crystal  symmetry  system  method  remark  energy relative to the I-43d phase [meV atom⁻¹]
β-trisilicon tetranitride  No. 176  P63 starting geometry  PBE  doubtful: it includes the strain energy of another functional's geometry  -99.20
phenacite-type trigermanium tetranitride  -  P63/m before relaxation  PBE+D3(BJ)  -  -39.42